Computed values

With DFT-PBEsol, we obtain for PbSe2Sr in P4/mmm an elastic-constant Debye temperature TD of 218.9 K. With DFT-PBEsol, we obtain for BeTe in F-43m a lattice parameter a of 5.612 Å, a D_calc of 5.134 g cm⁻³, a mean nearest-neighbor separation of 2.430 Å, a smallest first-neighbour distance of beryllium of 2.430 Å and a maximum first-shell bond length around beryllium of 2.430 Å. In experiments on it, a = 5.626 Å (sphalerite, 298 K) and the density is 5.09 g/cm³ (zincblende, calculated density). With PET-OMat-S (machine-learned potential), we obtain for hexagonal B2Mg a lowest zone-center optical phonon frequency (negative if imaginary) of 324.5 cm^-1. Calculations on Nb2AlC MAX phase in P63/mmc with DFT-PBEsol yield a D_calc of 6.516 g cm⁻³, a mean nearest-neighbor separation of 2.340 Å, a lattice parameter a of 3.091 Å, a length of lattice vector c of 13.85 Å and a Nb-site bond length averaged over the 3 nearest neighbours of 2.169 Å. In the lab, it shows a density of 6.44 g/cm³ (ceramic) and a = 3.107, c = 13.888 Å (polycrystal, aluminium-poor samples).